Computed values

With EAM (force field), we obtain for Pt12Pd2Au [C2/m] a bulk modulus K of 262 GPa.
With HSE, we obtain for a (001) slab of insoluble anhydrite (CaSO4) (film 3.5 angstroms in thickness) a calculated bandgap energy of 6.43 eV.
With HSE, we obtain for a sheet of As2Si3O9 [P6_3/m] (2 monolayers) a calculated bandgap energy of 6.55 eV.
With HSE, we obtain for CsRbTl2BrCl5 [Imm2] (remark: doubtful: it includes the strain energy of another functional's geometry) an E_mix (ref. Cs2Tl2BrCl5 and Rb2Tl2BrCl5, both I4mm) of -0.066 meV atom⁻¹.
Calculations on a Nb2MoCN2(11-20) slab [P-6m2] (film 5.9 angstroms in thickness) with r²SCAN yield a workfunction of 4.13 eV.
With HSE06@PBE, we obtain for HfZr3O8 [I-42m] a calculated bandgap energy of 6.20 eV.
Calculations on Si substituting for Ge in ilmenite-type ZnGeO3 (1/8 substitution) with GGA-PBEsol yield a unit-cell parameter a of 4.955 angstrom, a cell parameter along the c axis of 13.82 angstrom, an average distance from the impurity site to the 6 nearest atoms of 1.810 angstrom and a relative change in mean atomic volume of -1.104 %.
With GGA-PBEsol, we obtain for the (100) surface of In2BAlN4 [I-4] (11.4 Å film) a mean nearest-neighbor separation of 1.712 angstrom, a distance between the top and bottom atomic planes of the slab of 10.71 angstrom and a minimum nearest-neighbour distance of 1.354 angstrom.